DFT results

| Compound | Case | Theory | Remark | Initial-state indium 1s core-electron binding energy minus its mean value in the film without defects [eV] | In 1s binding energy shift in the initial-state approximation, relative to the same atom without the defect [eV] |
|---|---|---|---|---|---|
| amorphous In-Zn oxide (In:Zn = 1:5) | In atom (with a share of the trapped electrons; neighbours O at 2.13, 2.14, 2.14 and 2.21 Å; nearest metal Zn at 2.66 Å; 2.18 Å from the defect) at an O vacancy (charge 0; the missing O was bonded to 1 In and 3 Zn; nearest metals Zn at 1.6 Å, Zn at 1.7 Å, In at 2.2 Å, Zn at 2.6 Å and Zn at 3.1 Å) | r²SCAN | not checked against measurements; a learned potential made the glass; with the core hole its sign may differ | 0.23 | 0.10 |